First-principles data

When a sheet of Mo4Te5Se2S is calculated with sX-LDA (remark: doubtful: it includes the strain energy of another functional's geometry), the ΔE_mix vs. isostructural 2D Mo2SeS3 and 2D Mo2Te3Se is -0.920 meV per atom.